Computed values

[MS2] tetragonal Sb₂RuFeO₆ (P4/mmm, no. 123) (remark: doubtful: the run may have ended in a false, metastable or unconverged electronic or spin state): density of states N(E) averaged over approximately EF ± 0.2 eV = 0.550 states/eV per atom, degree of spin polarisation around EF = -81.91 %, highest spin moment of any atom = 1.121 μ_B
[TPSS] tetragonal Co₂ZrSi₂ (cobalt zirconium silicide) (I4/mmm, no. 139), -1% uniaxial strain along [100]: density of states N(E) averaged over approximately EF ± 0.2 eV = 0.480 states/eV per atom
[r2SCAN meta-GGA] monoclinic Pd-Co compound PdCo₆ (C2/m, no. 12): density of states N(E) averaged over approximately EF ± 0.2 eV = 0.797 states/eV per atom, degree of spin polarisation around EF = -66.02 %, highest spin moment of any atom = 1.899 μ_B
[DFT (PBEsol)] Pd5Cu (P-6m2): density of states N(E) averaged over approximately EF ± 0.2 eV = 1.680 states/eV per atom, G_Hill = 52.92 GPa, aggregate Young's modulus Y (VRH) = 145.7 GPa, C11 = 288.6 GPa, C12 = 174.3 GPa, C13 = 134.1 GPa